Calculated properties

Within MACE-MPA-0 (machine-learned potential), La5Pb2O12 [C2/m] is found to have a bulk modulus B0 of 117 GPa.
Within vdW-DF, a neutral Sn vacancy in Ca6Sn2O [Fm-3m] (36-atom cell, from the pure elements) (remark: doubtful: it includes the strain energy of another functional's geometry) is found to have a formation enthalpy of 4.34 eV.
The (110) face of Hf2MoRu [P4/mmm] (11.4-Å-thick slab) was studied in HSE06, where its DOS within ~0.2 eV of EF equals 0.864 states/eV per atom.
Within N12, AgBiOSe [P4/nmm] (remark: doubtful) is found to have a hole effective mass mh* harmonically averaged over directions of 0.454 mₑ.
O substituting for N in Ba2NH [R3m] (1 in 7) was studied in HSE06 (remark: doubtful), where its net spin magnetization integrated over the cell equals 0.250 μB and its maximum spin magnetic moment on a single atom equals 0.004 μB.
Cs2IrOCl5 [Cmcm] was studied in HSE06, where its maximum spin magnetic moment on a single atom equals 0.872 μB.
Within r2SCAN, the (110) face of Zr5MoRh4 [P4/mmm] (4.7-Å-thick slab) is found to have a work function of 3.81 eV.
Within r2SCAN, substitutional Se on the W site (SeW) in β-WP2 (substituted fraction x = 1/12) is found to have a lattice parameter along the a axis of 3.230 angstrom, a b-axis length of 11.19 angstrom, a unit cell dimension c of 5.012 angstrom, a ⟨d⟩ from the doped site to its 7 NNs of 2.638 angstrom and a volumetric strain based on volume per atom of 2.088 %.
InAlCl6 [C2] was studied in OFR2 (remark: doubtful: it includes the strain energy of another functional's geometry), where its E_f equals -1.48 eV atom⁻¹.
Within r2SCAN, the (110) surface of Zr3Ti2Ag [P4/mmm] (4.3 Å film) is found to have a surface formation energy of 1.50 J/m^2.
A neutral Ga-on-Sb antisite (site 1 of 2) in Ga8N3P3Sb2 [Pm] (32-atom cell) was studied in r2SCAN+SOC, where its calculated electronic gap between occupied and empty levels equals 0.000 eV.
Within PBEsol, LiPrO2 [P21/c] is found to have a shortest interatomic distance d_min of 1.891 angstrom.
Substitutional Ca on the Y site (CaY) (next to 1 Sc, 8 Y and 4 Zn) in Y2ScZn [P4mm] (substituted fraction x = 1/16) was studied in SevenNet-l3i5 (machine-learned potential), where its energy of substitution equals 0.30 eV.
Mn substituting for Cu (site 2 of 2) in Y2Cu2Te [P-6m2] (25% Mn) was studied in r2SCAN, where its DOS within ~0.4 eV of EF equals 0.568 states/eV per atom, its spin polarization near EF equals -8.63 % and its maximum spin magnetic moment on a single atom equals 3.690 μB.
Within r2SCAN, the (0001) face of MgNi3 [P6_3/mmc] (8.2-Å-thick slab) is found to have a work function of 4.34 eV.
Within PBEsol, F substituting for N in CaRhN [P4/mmm] (1 in 8) is found to have an energy of substitution of -1.23 eV.